Calculations on Sc3PdGaSn (space group I4/mmm) with DFT-r2SCAN yield an isotropic aggregate V$_{S}$ of 2.322 km/s and an elastic Debye temperature θ$_{D}$ of 286.3 K. Calculations on hexagonal Au$_{2}$SnBi (space group P$\bar{6}$m2) with PET-OMAD-S (machine-learned potential) yield an elastic stiffness coefficient c$_{44}$ of 18.81 GPa, a Hill-averaged Poisson ratio of 0.391, a longitudinal sound speed in the polycrystalline material of 2.966 km/s, an isotropic aggregate V$_{S}$ of 1.256 km/s and an elastic Debye temperature θ$_{D}$ of 146.8 K. With vdW-DF3-opt1, we obtain for the point defect Au$_{Cd}$ (site 2 of 3) in monoclinic Cd$_{5}$HgO$_{6}$ (space group C2/m) (1 in every 15 substituted) (remark: doubtful: it includes the strain energy of another functional's geometry) a substitutional energy of 2.76 eV. Calculations on a thin (110)-oriented layer of Sc$_{2}$CoGa (~9 Å thick) with DFT-HSE06 (remark: not the ground state) yield a theoretical energy band gap of 0.00 eV. With DFT-r2SCAN, we obtain for the (100) surface of ThRuSi3 (space group I4mm) (6.3 Å film) an E$_{surf}$ of 1.52 J/m². With PET-OMat-S (machine-learned potential), we obtain for the point defect Cd$_{Mn}$ in tetragonal Mn$_{2}$FeGe (space group P4/mmm) (1 in every 16 substituted) a substitutional energy of 1.94 eV. With DFT-r2SCAN, we obtain for orthorhombic HfAgZn$_{14}$ (space group Amm2) a cell length a of 8.444 Å, a b-axis length of 6.285 Å and a lattice parameter c of 9.142 Å. Calculations on the (001) surface plane of orthorhombic Ru$_{3}$Rh$_{2}$CoAl$_{6}$ (space group Immm) (18.8 Å thick film) with WC (remark: doubtful: it includes the strain energy of another functional's geometry) yield an E$_{surf}$ of 2.55 J/m². Calculations on the (100) surface plane of tetragonal CaZn$_{3}$Al (space group I4mm) (6.2 Å thick film) with SOGGA yield a density of states within about 0.2 eV of the Fermi energy of 0.630 states/eV per atom. Calculations on tetragonal Co$_{2}$Ni$_{3}$ (space group I4/mmm) with DFT-HSE06 (remark: doubtful: the cells may be in different spin or electronic states, so their differences needn't come from the stated change) yield a density of states within about 0.2 eV of the Fermi energy of 0.396 states/eV per atom and an electron spin polarization in an energy window around E$_{F}$ of -48.22 %. With DFT-r2SCAN, we obtain for the (010) surface plane of monoclinic Ta$_{2}$SnO$_{6}$ (space group C2/m) (7.7 Å thick film) an IP of 5.77 eV. Calculations on the neutral point defect V$_{Hf}$ in trigonal HfWN (space group P3m1) (27-atom cell, chemical potentials of the pure elements) with DFT-HSE06 (remark: doubtful: it includes the strain energy of another functional's geometry) yield an E$_{form}$ of 3.08 eV. Calculations on the (010) surface of Ba3Zn2P4 (space group C2/m) (4.3 Å film) with DFT-r2SCAN yield an IP of 2.40 eV. Calculations on a neutral C vacancy (site 2 of 2) in Zr4C3O (space group Cmmm) (32-atom cell) with DFT-HSE06 yield a density of states within about 0.4 eV of the Fermi energy of 0.225 states/eV per atom. Calculations on the point defect Se$_{S}$ (next to 2 As) in orthorhombic As$_{2}$S$_{5}$ (space group Fdd2) (1 in every 30 substituted) with DFT-HSE06 yield a substitutional energy of 0.04 eV. In the lab, Na2ZnGe2S6 (Cc) shows a band gap of 3.25 eV. Calculations on monoclinic Na$_{2}$ZnGe$_{2}$S$_{6}$ (space group Cc) with BEEF-vdW yield a theoretical widest band gap in the vicinity of the Fermi level of 2.485 eV and a theoretical electronic gap between occupied and empty levels of 2.485 eV. With PBEsol+D3(BJ), we obtain for the (110) surface of In5S7 (space group C2/m) (10.8 Å film) a density of states within about 0.2 eV of the Fermi energy of 0.252 states/eV per atom. Calculations on the point defect Al$_{Cd}$ (site 1 of 5) in trigonal Cd$_{5}$HgS$_{3}$Se$_{3}$ (space group P3m1) (1 in every 15 substituted) with DFT-r2SCAN yield a cell length a of 4.247 Å, a lattice parameter c of 20.80 Å, an average distance from the dopant site to its 4 nearest neighbors of 2.345 Å and a change in average atomic volume of -0.470 %. Calculations on a (010) film of PtNi2 (about 11 Å thick, with Pd for the outermost Ni) with HISS (remark: doubtful: the cells may be in different spin or electronic states, so their differences needn't come from the stated change) yield an E$_{vac}$ − E$_{F}$ of 5.18 eV. With r²SCAN+D3(BJ), we obtain for the (110) surface plane of orthorhombic Ti$_{3}$AlO (space group Cmcm) (5.8 Å thick film) a density of states within about 0.2 eV of the Fermi energy of 0.952 states/eV per atom. With DFT-HSE06, we obtain for Cl substituting for S (site 5 of 6) in Cd2Hg3ZnS6 (space group P3m1) (1 in 24) a theoretical widest band gap in the vicinity of the Fermi level of 0.958 eV and a theoretical electronic gap between occupied and empty levels of 0.000 eV. Calculations on the (001) surface plane of orthorhombic In$_{4}$GeS$_{3}$ (space group Pmmn) (8.5 Å thick film) with optPBE-vdW (remark: doubtful: it includes the strain energy of another functional's geometry) yield an E$_{surf}$ of 0.32 J/m². With r²SCAN+SOC, we obtain for Au substituting for Mg (4-fold site) in Mg9Si5 (space group P63/m) (1 in 18) a density of states within about 0.4 eV of the Fermi energy of 0.209 states/eV per atom. With DFT-PBEsol, we obtain for the (10$\bar{1}$0) surface plane of trigonal Nb$_{2}$C (space group P$\bar{3}$m1) (8.1 Å thick film) an average nearest-neighbor distance of 2.136 Å, a slab thickness d between the centres of the outermost atoms of 6.673 Å and a shortest interatomic contact of 2.087 Å.